Q: What does HSE give for the point defect Re_Ti in cubic STO in Pm3̄m (remark: this charge state isn't settled)?
A: The Re–O nearest-neighbour bond length for charge 0 is 1.99 Å, the displacement of Re from the lattice site in charge state 0 is 0.00 Å, the Re–O nearest-neighbour bond length for charge -1 is 1.98 Å and the displacement of Re from the lattice site in charge state -1 is 0.00 Å.